First-principles data

r2SCAN run on MgLa2Y [C2/m, monoclinic] finished: formation energy = -0.05 eV per atom
r2SCAN+D3(BJ)-ATM+SOC run on Mg2CdZn2Te5 [I-4m2], (100) surface, 6.7 Å film (remark: doubtful: it includes the strain energy of another functional's geometry) finished: surface energy σ = 0.43 J m⁻²
GAM run on Zr2TiSi2 (100) surface [P4/mbm, tetragonal], 3.4 Å thick layer (remark: doubtful: it includes the strain energy of another functional's geometry) finished: surface energy σ = 2.85 J m⁻²
rMS-RPBEl run on Ti2CGe [R-3m, rhombohedral], neutral Ge(Ti) center, 28-atom host supercell, chemical potentials taken from the elemental phases (remark: doubtful: it includes the strain energy of another functional's geometry) finished: defect formation energy = 3.69 eV